{"compound": "MoP", "space_group": "P-6m2", "system": "bound B–vacancy pair, with the vacancy on the Mo site,", "method": "RPBE on rescaled r²SCAN geometries", "remark": "not checked against measurements", "log10 of the vacancies per host atom needed to trap half of the B (100 °C)": -11.3, "log10 of the vacancies per host atom needed to trap half of the B (400 °C)": -6.8, "log10 of the vacancies per host atom needed to trap half of the B (800 °C)": -4.6}
{"compound": "Ta2C", "space_group": "P-3m1", "system": "bound B–vacancy pair, with the vacancy on the Ta site,", "method": "r²SCAN", "remark": "not checked against measurements", "log10 of the vacancies per host atom needed to trap half of the B (100 °C)": -20.2, "log10 of the vacancies per host atom needed to trap half of the B (400 °C)": -11.6, "log10 of the vacancies per host atom needed to trap half of the B (800 °C)": -7.7}